DFT results

## rhombohedral BaSr(SeO4)2 [R-3]
r2SCAN results
cell volume per atom: 15.8 Å3/atom

## triclinic Ba7Ag(BO3)6 [P-1]
r2SCAN results
cell volume per atom: 15.0 Å3/atom

## trigonal La3MgIn2 [P-3m1]
r2SCAN results
cell volume per atom: 31.1 Å3/atom

## tetragonal Ti2VAu [P4/mmm]
r2SCAN results
cell volume per atom: 16.1 Å3/atom

## tetragonal ordered Cs0.5K0.5Po2 [P4/mmm]
r2SCAN+rVV10 results
cell volume per atom: 44.1 Å3/atom

## monoclinic La5Mg8Si8 [C2/m]
r2SCAN results
cell volume per atom: 23.8 Å3/atom

## monoclinic TbMoO4Cl [C2/m]
r2SCAN results
cell volume per atom: 17.4 Å3/atom

## Ta3WMo [C2/m]
r2SCAN results
cell volume per atom: 17.0 Å3/atom